First-principles data

At the LAK on r2SCAN geometries level, an In atom (bonded to 6 O; 3.81 Å from the defect) at interstitial H (charge +1; as a hydroxyl; nearest metals In at 2.4 Å, In at 2.7 Å, In at 2.7 Å, In at 2.8 Å and In at 2.8 Å) in glassy In2O3 (remark: such values missed their lab check, which had only other elements; a learned potential made the glass) shows a quadrupole coupling C_Q of ¹¹⁵In of 143 MHz.
At the r2SCAN level, an O atom (bonded to 2 In and 1 Ga; 3.63 Å from the defect) at interstitial H (charge +1; as a hydroxyl; nearest metals Ga at 2.4 Å, In at 2.6 Å, In at 2.7 Å, In at 2.9 Å and In at 3.1 Å) in amorphous oxide of In and Ga in the atomic ratio 3:1 (remark: not checked against measurements; a learned potential made the glass; without the cell's charged background, about 0.2 eV higher per unit of positive charge; with the core hole its sign may differ) shows an initial-state O 1s binding-energy shift (relative to its element's mean in the defect-free film) of 0.48 eV and an initial-state O 1s binding-energy shift (relative to the same atom without the defect) of 0.06 eV.
According to rev-vdW-DF2, an adlayer of RhCp on Rh(100) (1.82 nm² cell) (remark: at best metastable in rev-vdW-DF2) has a work function (4.4 per nm²) of 3.85 eV and a mean Bader charge per adsorbate (4.4 per nm²) of -0.05 e.
According to optB88-vdW on rev-vdW-DF2 geometries, an ordered monolayer of the carboxylic acid C13H10O2 (R-COOH → RCOO* + ½ H2, R = biphenyl-4-yl) on unmodified nickel (111) (3.85 molecules per nm², 2 per cell) (remark: this kind of calculation missed its lab check; such changes were mostly too negative; noisy by about 0.05 eV) has a change in work function on coating of -1.46 eV.
At the r2SCAN level, interstitial H in the HfO2/Ge(001) interface region (0.2 Å into the Ge from interface 1, the upper (001) face of Ge against HfO2, bonded to 1 O at charge +1, bonded to 1 O at charge -1) (remark: one site in one model; one charge is only metastable; its rebonding leaves an atom further out short of a bond; the H stays a proton, with its electrons on the stack's own atoms; the same calculation in HSE06 missed its lab check) shows a transition level above valence band of Ge (0/-1) of -0.98 eV.
At the HSE06 level, Pb on Hf's site in monoclinic HfO2 (space group P21/c) (charge -1, spin 1/2, about C1 symmetry, nucleus: O with 2 Hf at 1.99 to 2.08 Å and 1 Pb at 2.16 Å, 2.16 Å from the atom with the most spin) (remark: this charge is never the stable one) shows a net p spin on the atom (in its PAW sphere) of 0.083 electrons.
According to r2SCAN with HSE06 band edges, oxygen-site carbon in rock salt MgO (in the growth that favours it most, with chemical potentials relative to the elements of 0 eV for C and -5.95 eV for O) (remark: an unsure finite-size correction; not checked against measurements) has a formation energy with Fermi level at valence band top (charge +6) of -3.48 eV.
According to r2SCAN, a Ga atom (bonded to 4 O; 3.90 Å from the defect) at an O vacancy (charge 0; the missing O was bonded to 1 In, 1 Ga and 1 Zn; nearest metals In at 1.8 Å, Ga at 2.0 Å, Zn at 2.2 Å, In at 3.3 Å and In at 3.5 Å) in amorphous In-Ga-Zn oxide (In:Ga:Zn = 2:3:1) (remark: such values missed their lab check; a learned potential made the glass; includes a lasting rearrangement of the glass) has a quadrupole coupling C_Q of ⁷¹Ga of 19.7 MHz and a field-gradient asymmetry η of 0.61.
At the RPBE//rev-vdW-DF2 level, the reaction AlI3* → AlI2* + I* on Al/Sc-terminated Al3Sc(111) precovered with 3.0 (Cp) per nm² (2.03 nm² cell) (remark: an adsorbed state may be short-lived; may include a further rebuilding of the surface) shows an activation barrier from the adsorbed reactant of 0.23 eV.
At the PBEsol ΔSCF on HSE06+D3(BJ) geometries level, a Si atom (bonded to 3 O at 1.63 to 1.65 Å and 1 Si at 2.43 Å; 1.4 Å from the defect's centre; 7.1 Å into the amorphous SiO2 from the interface) at an O vacancy (charge 0; 7.6 Å into the amorphous SiO2 from the interface) in a stack of monolayer MoS2 capped with amorphous SiO2 (remark: atoms' shifts narrowly missed their lab check; one small model of the interface; the frozen core made Si's shifts 12% too large in test molecules) shows a core-level Si 2p binding-energy shift (relative to the mean line inside the amorphous SiO2 without the defect) of -0.62 eV, an initial-state part of the Si 2p shift (relative to the mean line inside the amorphous SiO2 without the defect) of -0.11 eV and a final-state (screening) part of the Si 2p shift (relative to the mean line inside the amorphous SiO2 without the defect) of -0.51 eV.
At the RPBE level, Hf at the Σ7 (321)[-111] symmetric tilt grain boundary in bcc Mo (one solute atom per 0.93 nm²) (remark: only its sign in r2SCAN was checked against measurements) shows a Rice-Wang change in the work of separation per solute atom (negative if embrittling) (solute at its most stable site on either fracture surface) of 0.15 eV.
According to harmonic transition-state theory on RPBE//rev-vdW-DF2, SiClCH3* → CH3* + SiCl* on the Ni/Si-terminated NiSi(010) surface (b < a < c) has a log10 of the forward rate constant in s⁻¹ (200 °C) of 4.3, a log10 of the forward rate constant in s⁻¹ (300 °C) of 5.7, a log10 of the forward rate constant in s⁻¹ (400 °C) of 6.7 and a log10 of the backward rate constant in s⁻¹ (300 °C, per site at unit coverages) of 2.9.
According to HSE06, interstitial N in Al4Sb3As (space group P-43m) (an ordered alloy) (remark: a lower state may be missing; this method missed its lab check on levels) has a zero phonon line (hole capture at charge -1) of 0.90 eV, a relaxation energy (hole capture at charge -1) of 0.26 eV, a mean phonon energy (hole capture at charge -1) of 38 meV, a classical barrier to nonradiative capture (hole capture at charge -1) of 0.40 eV, an emission peak if radiative (hole capture at charge -1) of 0.64 eV and an emission width at 300 K (hole capture at charge -1) of 0.29 eV.
At the transition-state theory on rev-vdW-DF2//r2SCAN+rVV10 level, the reaction O-H* + SiH2Me2 → O-SiHMe2* + H2 (first ligand exchange) on α-cristobalite SiO2(101) slab with 4.9 single Si–OH groups per square nanometer of surface (1.63 nm² cell) (remark: r2SCAN+rVV10 missed its lab check on barriers) shows a log10 of the rate constant of crossing the barrier in s⁻¹ (from the adsorbed state, 300 °C) of -0.7 and a log10 of the rate constant of crossing the barrier in s⁻¹ (from the adsorbed state, 400 °C) of 1.2.
At the harmonic transition-state theory on rev-vdW-DF2 level, Ru(C2H5)Cp(CO)2* → Ru(C2H4)Cp(CO)2* + H* on Ru(10-15) with 4.1 co-adsorbed C2H5 per nm² (1.69 nm² cell) (remark: this method missed its lab check on clean surfaces' barriers; any barrier to entering the layer is left out; may be too fast, as any rise to the separated fragments isn't counted) shows a log10 of the reaction probability per collision from the gas (300 °C, if the layer doesn't block it) of 0.0.
According to r2SCAN, B substituting for C at an undissociated 60° dislocation in C (space group Fd-3m) (Burgers vector 1/2⟨110⟩, line along ⟨110⟩, glide plane (111), core structure: glide set, with a 5/7 ring and its core atoms paired along the line, one defect per 10.1 Å of line) (remark: this method missed its lab check in Si) has a binding energy to the dislocation (positive if they attract, Fermi level 0.06 eV above the valence band) of 1.38 eV and a binding energy to the dislocation (positive if they attract, Fermi level 3.38 eV above the valence band) of 1.38 eV.
According to HSE06, a pair made of gallium-site beryllium and fluorine in an interstitial position in alpha-GaN (charge -1, spin 1/2, about Cs symmetry, nucleus: Ga with 4 N at 1.87 to 1.96 Å, 1.87 Å from the atom with the most spin) (remark: the isotropic part lacks core polarization) has an isotropic ⁶⁹Ga hyperfine coupling a of -102 MHz and an axial ⁶⁹Ga hyperfine coupling b (A∥ = a + 2b) of 1.41 MHz.
At the binary-encounter-Bethe (BEB) theory on G0W0 levels//ωB97X-D3(BJ) level, gaseous Rh(cod) (name: (1,5-cyclooctadiene)rhodium) (remark: not checked against measurements) shows a peak total electron-impact ionization cross section of 31.5 Å² and an electron energy at the peak of the ionization cross section of 69 eV.
At the harmonic transition-state theory on RPBE//rev-vdW-DF2 level, HfBr4* + SiCl3* → HfBr3* + SiBrCl3* on Si-terminated HfSi(210), indexed in the b < c < a setting (remark: only an estimate, as no saddle converged) shows a log10 of the forward rate constant in s⁻¹ (200 °C, per site at unit coverages) of -5.6, a log10 of the forward rate constant in s⁻¹ (300 °C, per site at unit coverages) of -2.3, a log10 of the forward rate constant in s⁻¹ (400 °C, per site at unit coverages) of 0.0 and a log10 of the backward rate constant in s⁻¹ (300 °C, per site at unit coverages) of 11.8.
According to HSE06, Zn on Zr's site in monoclinic ZrO2 (space group P21/c) (net spin 0 μB at charge 0 and 1 μB at charge -1) (remark: one charge is never the lowest (negative U); one vibration describes it poorly; from an extrapolated curve; such barriers missed their lab check, and real ones can be far lower) has a classical capture barrier from the configuration-coordinate curves (electron capture at charge 0) of 0.03 eV and a Marcus capture barrier (electron capture at charge 0) of 0.00 eV.
At the r2SCAN+rVV10//rev-vdW-DF2 level, the reaction Rh(CH2CHCH2)(CO)2* → Rh(CH2CCH2)(CO)2* + H* on Si-terminated MnP-type RhSi(011) (axes b < a < c) precovered with 20.2 Rh per nm² (1.58 nm² cell) (remark: the same calculation in rev-vdW-DF2 missed its lab check on clean surfaces' barriers; the surface itself rearranges) shows an energy of the transition state relative to the gas-phase reactant of -4.18 eV and an energy of the transition state less that on the clean surface, both relative to the gas of -3.00 eV.
According to r2SCAN+rVV10, a wurtzite Al0.67Sc0.33N(0001) capacitor with short-circuited Mo(110) electrodes (8 cation planes thick, ordered alloy with zigzag chains of the rarer cation, bcc Mo strained to fit the film, single domain, with Mg in place of all the outermost cations at its top interface, polarized away from the top interface) (remark: not checked against measurements) has an out-of-plane zero-field polarization of the structure in the film's middle (counted from the layered hexagonal structure) of 104.0 μC/cm², an electric displacement field in the film's middle of 103.0 μC/cm², an out-of-plane strain in the film's middle (relative to the bulk at the same in-plane lattice) of -0.1 % and a mean out-of-plane polar cation-anion offset in the bulk of 0.50 Å.
At the rev-vdW-DF2 level, the band of the antisymmetric deformation of CH3 bonded to Al (10 modes per cell) at the reacting site after the step O-SiMe3* + Al2Me6 → O-Al2Me5* + SiMe4 (earlier: SiMe3(NMe2) binds at O-H and loses NMe2 as HNMe2) on hydroxylated α-Al2O3(0001) with a bridging OH density of 15.3 nm⁻² (1.4 nm² cell) (remark: such values missed their lab check in r2SCAN+rVV10; the product may have lower forms) shows a harmonic wavenumber (intensity-weighted mean) of 1415 cm-1.
At the r2SCAN+rVV10 level, zinc blende ZnO with Hf on 2.08% of the cation sites and compensating vacancies on 2.08% of the cation sites (stress-free, one quasi-random Zn46HfO48 cell) shows an effective coordination number of Zn of 4.0, a mean bond length of Zn of 1.964 Å, an effective coordination number of Hf of 4.0, a mean bond length of Hf of 1.959 Å, an effective coordination number of O of 3.9 and a mean bond length of O of 1.965 Å.
According to r2SCAN, a Ga atom (bonded to 4 O at 1.82 to 1.92 Å) (the higher in coupling of 2 such) in amorphous Ga-Zn oxide (Ga:Zn = 2:1) (defect-free, quenched sample 7) (remark: such values missed their lab check; a learned potential made the glass) has a quadrupole coupling C_Q of ⁷¹Ga of -10.4 MHz and a field-gradient asymmetry η of 0.24.
According to rev-vdW-DF2//r2SCAN+rVV10, the reaction BH3(g) + Cl* → BH2* + HCl(g) (exchange with a surface group; the two bonds swap partners) at a surface Ge atom on Ge(001)-(2×1):Cl (2.56 nm² cell) (remark: not checked against measurements) has an adsorption energy before reaction (negative if bound) of -0.45 eV and a reaction energy (from the separated reactants to the separated products) of 0.10 eV.
At the ωB97X-V level, the transition state of the gas-phase ligand exchange MoO2(acac)2 + BH3 → MoH(O)2(acac) + BH2OC(CH3)(CHC(CH3)(O)) (singlet path, step 1 of 2; acac: acetylacetonate) shows a magnitude of the imaginary frequency of 145 cm-1, a Mo-B distance (additional bond between the two reactants) of 2.81 Å, a Mo-B Mayer bond order (additional bond between the two reactants) of 0.14 and a total Hirshfeld charge on the first reactant's atoms of 0.29 e.
According to TASK on r2SCAN geometries, BAs (F-43m) at a substitutional Te doping level of 5.7×10²⁰ cm⁻³ (As-site dopant fraction x = 1.56%) (periodic array of neutral dopants, at the undoped r2SCAN lattice, no spin-orbit coupling) (remark: the same calculation in HSE06 missed its lab check) has a calculated change in the band gap on doping (between the host-like band edges) of -0.036 eV.
At the RPBE//rev-vdW-DF2 level, the reaction Al(CH3)3* + ZrI4* → Al(CH3)3I* + ZrI3* on Al-terminated D023-ZrAl3(110) (remark: close to its periodic image, so may depend on the cell's size; the path's real top is probably higher; only an estimate, as no saddle converged) shows an activation barrier from the separately adsorbed reactants of 2.03 eV.
According to rev-vdW-DF2, the reaction SiH3N(CH3)2* → N(CH3)2* + SiH3* on Si-terminated tetragonal WSi2(112) precovered with 18.5 W per nm² (1.24 nm² cell) (remark: this method missed its lab check on clean surfaces' barriers; the barrier may be too high, as the path starts above the reactants' lowest state; the layer is metastable; it binds differently on the clean surface; further bonds break past the saddle) has an energy of the transition state less that on the clean surface, both relative to the gas of -2.28 eV.
At the PBEsol ΔSCF on HSE06 geometries level, an added Al atom (bonded to 4 O at 1.83 to 1.96 Å and 1 Si at 2.53 Å; 1.5 Å into the orthorhombic Hf0.5Zr0.5O2 from the interface) at an O vacancy with 2 Al in place of Hf and Zr beside it (charge -2; 1.0 Å into the orthorhombic Hf0.5Zr0.5O2 from the interface) in a stack of o-Hf0.5Zr0.5O2(100)/a-SiO2 heterostructure (remark: atoms' shifts narrowly missed their lab check; one small model of the interface; the alloy is an ordered stand-in) shows a core-level Al 2p binding energy (from the valence band maximum of orthorhombic Hf0.5Zr0.5O2, calibrated to one measured line) of 71.72 eV.
At the CCSD(T)//ωB97X-D3(BJ) level, the ligand-exchange pathway from SiF4 + TiCl4 to SiClF3 + TiCl3F in the gas phase (remark: not checked against measurements; its basis overbinds saddles with such heavy atoms, so the barrier is probably too low) shows an activation enthalpy at 298 K (from separated reactants, singlet path) of 103.5 kJ/mol.